Computed values

HSE06 predicts that the Ge-H pair (Ge<sub>Al</sub>–H<sub>i</sub>) in wurtzite aluminium nitride (P6<sub>3</sub>mc) (charge +1, spin 1/2, about Cs symmetry, nucleus: H with 3 Al at 1.93 to 1.99 Å and 3 N at 2.10 to 2.16 Å, part of the defect and with the most spin) (remark: this charge is never the stable one) has a ¹H principal hyperfine coupling constant (smallest in magnitude) of 1169 MHz, a ¹H hyperfine parameter A<sub>2</sub> (principal values ordered by magnitude) of 1172 MHz and a ¹H principal hyperfine coupling constant (largest in magnitude) of 1172 MHz. HSE06 gives the Y-H pair (Y<sub>Hf</sub>–H<sub>i</sub>) in hafnium(IV) silicate (I4<sub>1</sub>/amd) (charge +1, spin 1/2, about C1 symmetry, nucleus: H with 1 O at 0.99 Å and 1 Y at 2.62 Å, part of the defect, 2.61 Å from the atom with the most spin) a ¹H principal hyperfine coupling constant (smallest in magnitude) of -1.81 MHz, a ¹H hyperfine parameter A<sub>2</sub> (principal values ordered by magnitude) of -3.69 MHz and a ¹H principal hyperfine coupling constant (largest in magnitude) of 5.68 MHz.